Simulation summary

We ran HSE06 on r2SCAN geometries on an In atom (neighbours O at 2.09, 2.10, 2.14, 2.21 and 2.22 Å; nearest metal Ga at 2.99 Å; 3.76 Å from the defect) at an O vacancy with one H 3.1 Å away (charge 0; as H on metal; the missing O was bonded to 1 In, 1 Ga and 1 Zn; the metals nearest to the vacant site are In at 1.7 Å, Zn at 2.2 Å, Zn at 3.2 Å, In at 3.4 Å and Ga at 3.4 Å) in a-InGaZnO4 (low density, 4.75 g/cc) (remark: not checked against measurements; a learned potential made the glass; this method's Ga and In couplings were 30 to 70% too small in two measured radicals; the isotropic part lacks core polarization; this form is never the stable one in HSE06) and found that its ¹¹⁵In hyperfine tensor average (A_xx + A_yy + A_zz)/3 is 106 MHz, its ¹¹⁵In hyperfine coupling tensor principal component (smallest in magnitude) is 103 MHz, its intermediate-magnitude principal value of the ¹¹⁵In hyperfine tensor is 104 MHz and its principal ¹¹⁵In hyperfine coupling constant of greatest magnitude is 112 MHz.
When an In atom (neighbours O at 2.03, 2.08, 2.10, 2.13 and 2.23 Å; nearest metal In at 3.26 Å; 2.76 Å from the defect) at interstitial H (charge 0; as H on metal; nearest metals Zn at 1.8 Å, In at 2.2 Å, In at 2.8 Å, In at 3.0 Å and Zn at 3.1 Å) in amorphous In-Zn mixed oxide with a molar In-to-Zn ratio of 5:1 is calculated with HSE06 on r2SCAN geometries (remark: a learned potential made the glass; the structure isn't a minimum in HSE06; this method's Ga and In couplings were 30 to 70% too small in two measured radicals; the isotropic part lacks core polarization; this form is never the stable one in HSE06), the ¹¹⁵In hyperfine tensor average (A_xx + A_yy + A_zz)/3 is -44.7 MHz, the ¹¹⁵In hyperfine coupling tensor principal component (smallest in magnitude) is -43.8 MHz, the intermediate-magnitude principal value of the ¹¹⁵In hyperfine tensor is -45.2 MHz and the principal ¹¹⁵In hyperfine coupling constant of greatest magnitude is -45.2 MHz.
When an In atom (neighbours O at 2.16, 2.20, 2.22, 2.23 and 2.26 Å; H at 2.34 Å; nearest metal Zn at 3.14 Å; 1.89 Å from the defect) at an O vacancy holding one H (charge 0; as H on metal; the missing O was bonded to 1 In, 2 Ga and 1 Zn; nearest metals Ga at 1.8 Å, In at 1.9 Å, Zn at 2.6 Å, Ga at 2.6 Å and In at 3.6 Å) in a-In–Ga–Zn–O with cation ratio In:Ga:Zn = 1:2:1 is calculated with DFT-r2SCAN (remark: not checked against measurements; a learned potential made the glass; this method's Ga and In couplings were 30 to 70% too small in two measured radicals; the isotropic part lacks core polarization; this form is never the stable one in HSE06), the ¹¹⁵In hyperfine tensor average (A_xx + A_yy + A_zz)/3 is 1091 MHz, the ¹¹⁵In hyperfine coupling tensor principal component (smallest in magnitude) is 1048 MHz, the intermediate-magnitude principal value of the ¹¹⁵In hyperfine tensor is 1049 MHz and the principal ¹¹⁵In hyperfine coupling constant of greatest magnitude is 1176 MHz.
We ran LAK on r2SCAN geometries on an In atom (neighbours O at 2.11, 2.13, 2.19 and 2.23 Å; nearest metal Ga at 3.12 Å; 2.22 Å from the defect) with the most spin in its sphere at an O vacancy with one H 3.1 Å away (charge 0; as H on metal; the missing O was bonded to 1 In, 1 Ga and 2 Zn; the metals nearest to the vacant site are Zn at 1.9 Å, In at 2.2 Å, In at 2.4 Å, Ga at 2.7 Å and Ga at 3.4 Å) in a-In–Ga–Zn–O with cation ratio In:Ga:Zn = 4:2:3 (remark: not checked against measurements; a learned potential made the glass; it may ionize in a larger cell; the isotropic part lacks core polarization; this form is never the stable one in HSE06) and found that its ¹¹⁵In hyperfine tensor average (A_xx + A_yy + A_zz)/3 is 3259 MHz, its ¹¹⁵In hyperfine coupling tensor principal component (smallest in magnitude) is 3185 MHz, its intermediate-magnitude principal value of the ¹¹⁵In hyperfine tensor is 3189 MHz and its principal ¹¹⁵In hyperfine coupling constant of greatest magnitude is 3403 MHz.